Calculated properties

With PET-MAD-S 1.6 (machine-learned potential), we obtain for CdGeAs2 in Aem2 (+1.6% biaxial strain in the (100) plane, other dimensions held) a strain energy of 5.589 meV atom⁻¹ and an average of the two in-plane principal stresses (tension taken as positive) of 2.100 GPa.